{"formula": "Ca-Si co-doped h-BN-like AlN (16.7% Ca, 16.7% Si of cation sites), constrained to be planar", "case": "-2% biaxial strain relative to the wurtzite phase's (0001) plane, one Al32Ca8Si8N48 SQS cell", "xc": "DFT-r2SCAN", "remark": "the same calculation in HSE06 missed its lab check", "computed band gap (counting any defect levels) [eV]": 1.34}
{"formula": "an antiparallel bilayer of H-WTe2 on ZrS2 in AbC AcA stacking", "case": "sites lettered from the bottom, anions in capitals, strained to a common lattice", "xc": "rev-vdW-DF2", "remark": "not checked against measurements; rough, as the gap is nearly or fully closed; a negative gap means that bands overlap", "computed band gap [eV]": -0.08}
{"formula": "polar Pca2₁ phase of Hf0.25Zr0.75O2 with 12.5 cat.% Sc and compensating vacancies on 3.12% of O sites", "case": "cell and ions relaxed to zero stress, single Zr21Hf7Sc4O62 SQS cell", "xc": "DFT-HSE06", "remark": "not checked against measurements; the polar phase is strongly distorted", "computed band gap (counting any defect levels) [eV]": 5.27}
{"formula": "SrZrO3 perovskite with 2 Nb on Zr sites and 1 strontium vacancy per 8 f.u.", "case": "relaxed to zero stress, lowest-energy configuration sampled, SG P1", "xc": "DD-PBE0 on r2SCAN+rVV10 geometries", "remark": "not checked against measurements", "computed band gap [eV]": 4.95}
{"formula": "C/O co-substituted wurtzite-type Al0.75Sc0.25N with anion fractions x_C = 2.08% and x_O = 2.08%", "case": "fully relaxed, one Al36Sc12CN46O SQS, uniform switching through the layered hexagonal (P6_3/mmc) structure", "xc": "HSE06 on r2SCAN+rVV10 geometries", "computed band gap (at the transition state) [eV]": 2.84}
{"formula": "Hf0.5Zr0.5O2 + 12.5 at.% Ti (cation basis), orthorhombic Pbca, antipolar", "case": "in-plane lattice fixed to the polar phase's (111) plane at +2% biaxial strain, most stable orientation of this phase, one Hf14Zr14Ti4O64 special quasirandom structure", "xc": "DFT (LDA)", "remark": "not checked against measurements", "computed band gap (counting any defect levels) [eV]": 2.86}
{"formula": "polar Pca2₁ orthorhombic ZrO2", "case": "lattice-matched to the polar phase's (101) plane under -3% biaxial strain, in its own preferred orientation by energy", "xc": "r2SCAN+rVV10", "remark": "not checked against measurements", "computed band gap [eV]": 4.40}
{"formula": "polar Pca2₁ phase of Hf0.25Zr0.75O2 with 6.25 cat.% Y and compensating vacancies on 1.56% of O sites", "case": "cell and ions relaxed to zero stress, single Zr23Hf7Y2O63 SQS cell", "xc": "r2SCAN+rVV10", "remark": "not checked against measurements", "computed band gap (counting any defect levels) [eV]": 3.80}